Computed values

Sr$_{3}$Ni$_{2}$In$_{3}$ [C2/m] by r²SCAN => formation energy -0.38 eV per atom
Y$_{2}$PoO$_{2}$ [I4/mmm] by r²SCAN => formation energy -3.15 eV per atom